DFT results

CaF6W (Fm-3m, cubic), (001) face, film thickness 12.6 Å; PBEsol; density of states within about 0.2 eV of the Fermi level 1.815 states/eV per atom
Y2PTe (P63/mmc), (11-20) surface, 10.1 Å film; PBEsol; density of states within about 0.2 eV of the Fermi level 0.324 states/eV per atom